Calculated properties

r2SCAN predicts that the (10-10) surface of wurtzite ZnSe in P63mc (10.4 Å film) has an ionization energy of 5.92 eV. Experimentally, ZnSe (F-43m) has an ionisation energy of 6.7 eV (approximate).